Calculated properties

We ran r²SCAN on Zn2SnGeP4 (211) (No. 82) and found that its E_surf is 0.91 J m-2.
We ran r2SCAN+rVV10 on the (21-2) surface of monoclinic N2O4 (P21/c) and found that its E_surf is 0.16 J m-2.
When CsBaNbS4 (10-1) (No. 11) is calculated with r²SCAN, the E_surf is 0.20 J m-2.
When the (102) surface of BeZnSn2As4 (I-42m) is calculated with r2SCAN+rVV10, the E_surf is 0.87 J m-2.
When ScVB4 (10-13) (No. 191) is calculated with r²SCAN, the E_surf is 3.06 J m-2.
We ran r2SCAN+rVV10 on the (100) surface of OsSbTe (P21/c) and found that its E_surf is 1.35 J m-2.
We ran r²SCAN on NdMg4Ga2 (201) (No. 136) and found that its E_surf is 0.93 J m-2.
We ran r²SCAN on Ti2Co12P7 (21-31) (No. 174) and found that its E_surf is 2.08 J m-2.
We ran GGA-PBEsol on TiCd (001) (No. 129) and found that its E_surf is 1.04 J m-2.
When Cd3ZnS4 (102) (No. 121) is calculated with r2SCAN+rVV10, the E_surf is 0.60 J m-2.
When Ti2SnO6 (010) (No. 58) is calculated with r²SCAN, the E_surf is 1.14 J m-2.
When Cd2GeS4 (100) (No. 121) is calculated with r²SCAN, the E_surf is 0.38 J m-2.